SnGeSi4 [I-4m2] (+4.5% biaxial strain in the (001) plane) was studied in GFN1-xTB (tight binding), where its E_strained − E_unstrained equals 27.33 meV atom⁻¹ and its mean in-plane stress σ_∥ (positive = tensile) equals 3.901 GPa.
Within DFT-PBEsol, ZrTe [P-6m2] (+1.2% uniaxial strain along [0001]) is found to have an E_strained − E_unstrained of 1.243 meV atom⁻¹ and a uniaxial stress (+ tensile, − compressive) of 1.552 GPa.
graphite (C) [P6_3/mmc] (+1.2% biaxial strain in the (0001) plane) was studied in PBE+D2, where its E_strained − E_unstrained equals 9.414 meV atom⁻¹ and its mean in-plane stress σ_∥ (positive = tensile) equals 14.26 GPa.
wurtzite BP (+1% uniaxial strain along [0001]) was studied in PET-OMat-S (machine-learned potential), where its E_strained − E_unstrained equals 1.548 meV atom⁻¹ and its uniaxial stress (+ tensile, − compressive) equals 4.170 GPa.
tetragonal Cu2BaS2 (+2% biaxial strain in the (001) plane) was studied in AM05, where its E_strained − E_unstrained equals 5.579 meV atom⁻¹ and its mean in-plane stress σ_∥ (positive = tensile) equals 2.303 GPa.
Within GFN1-xTB (tight binding), hcp Ag [P6_3/mmc] (-0.5% biaxial strain in the (0001) plane) is found to have an E_strained − E_unstrained of 0.427 meV atom⁻¹ and a mean in-plane stress σ_∥ (positive = tensile) of -0.752 GPa.
GeC [R-3m] (-2.4% biaxial strain in the (0001) plane) was studied in MACE-MPA-0 (machine-learned potential), where its E_strained − E_unstrained equals 19.22 meV atom⁻¹ and its mean in-plane stress σ_∥ (positive = tensile) equals -10.33 GPa.
cristobalite-type BPO4 (+1.5% biaxial strain in the (001) plane) was studied in DFT (LDA), where its E_strained − E_unstrained equals 1.167 meV atom⁻¹ and its mean in-plane stress σ_∥ (positive = tensile) equals 1.213 GPa.
Within PET-OMat-S (machine-learned potential), zinc-blende AlP [F-43m] (+2.4% uniaxial strain along [001], other dimensions held) is found to have an E_strained − E_unstrained of 4.795 meV atom⁻¹ and a uniaxial stress (+ tensile, − compressive) of 3.012 GPa.
Pt2Si [I4/mmm] (-0.5% biaxial strain in the (001) plane) was studied in MACE-MPA-0 (machine-learned potential) (remark: doubtful), where its E_strained − E_unstrained equals 0.464 meV atom⁻¹ and its mean in-plane stress σ_∥ (positive = tensile) equals -0.938 GPa.
rock-salt SrTe (-1% uniaxial strain along [001]) was studied in PET-MAD-S 1.6+D3(BJ) (machine-learned potential), where its E_strained − E_unstrained equals 0.976 meV atom⁻¹ and its uniaxial stress (+ tensile, − compressive) equals -0.889 GPa.
Within PET-OMAD-S (machine-learned potential), rutile GeO2 [P42/mnm] (+1% biaxial strain in the (001) plane) is found to have an E_strained − E_unstrained of 2.035 meV atom⁻¹ and a mean in-plane stress σ_∥ (positive = tensile) of 3.379 GPa.
Within DFT (LDA), cubic CaF2 (+4.5% biaxial strain in the (001) plane, other dimensions held) is found to have an E_strained − E_unstrained of 35.00 meV atom⁻¹ and a mean in-plane stress σ_∥ (positive = tensile) of 8.758 GPa.
Within Vashishta (force field), zinc-blende InP [F-43m] (+2.4% uniaxial strain along [110]) is found to have an E_strained − E_unstrained of 3.632 meV atom⁻¹ and a uniaxial stress (+ tensile, − compressive) of 1.903 GPa.
Within MEAM (force field), alpha-Ti [P63/mmc] (-0.8% biaxial strain in the (0001) plane) is found to have an E_strained − E_unstrained of 1.381 meV atom⁻¹ and a mean in-plane stress σ_∥ (positive = tensile) of -1.597 GPa.
white tin (Sn) (+2.4% biaxial strain in the (001) plane, other dimensions held) was studied in PET-OMAD-S (machine-learned potential), where its E_strained − E_unstrained equals 11.28 meV atom⁻¹ and its mean in-plane stress σ_∥ (positive = tensile) equals 2.714 GPa.
Al3BN2P2 [P-4m2] (+2.4% uniaxial strain along [001], other dimensions held) was studied in DFT-PBEsol, where its E_strained − E_unstrained equals 4.799 meV atom⁻¹ and its uniaxial stress (+ tensile, − compressive) equals 5.031 GPa.
rutile SnO2 [P4_2/mnm] (-3% biaxial strain in the (001) plane, other dimensions held) was studied in PBEsol+D3, where its E_strained − E_unstrained equals 28.22 meV atom⁻¹ and its mean in-plane stress σ_∥ (positive = tensile) equals -13.16 GPa.
Zn2CaSb2 [P-3m1] (-0.5% biaxial strain in the (0001) plane) was studied in DFT-r2SCAN, where its E_strained − E_unstrained equals 0.470 meV atom⁻¹ and its mean in-plane stress σ_∥ (positive = tensile) equals -0.610 GPa.
Within DFT-r2SCAN, B2NP [P-4m2] (+0.5% uniaxial strain along [001]) is found to have an E_strained − E_unstrained of 0.291 meV atom⁻¹ and a uniaxial stress (+ tensile, − compressive) of 2.398 GPa.
Nb [Im-3m] (+1.5% biaxial strain in the (001) plane, other dimensions held) was studied in DFT-PBEsol (remark: doubtful), where its E_strained − E_unstrained equals 9.730 meV atom⁻¹.
wurtzite ZnO [P6_3mc] (+1.6% biaxial strain in the (0001) plane, other dimensions held) was studied in PET-MAD-S 1.6 (machine-learned potential), where its E_strained − E_unstrained equals 6.163 meV atom⁻¹ and its mean in-plane stress σ_∥ (positive = tensile) equals 5.076 GPa.
cubic GaSb (+1% biaxial strain in the (001) plane) was studied in DFT-PBE, where its E_strained − E_unstrained equals 1.376 meV atom⁻¹ and its mean in-plane stress σ_∥ (positive = tensile) equals 0.732 GPa.
TiSiC2 [R3m] (-1% uniaxial strain along [1-100]) was studied in PET-OMat-S (machine-learned potential), where its E_strained − E_unstrained equals 1.156 meV atom⁻¹ and its uniaxial stress (+ tensile, − compressive) equals -2.929 GPa.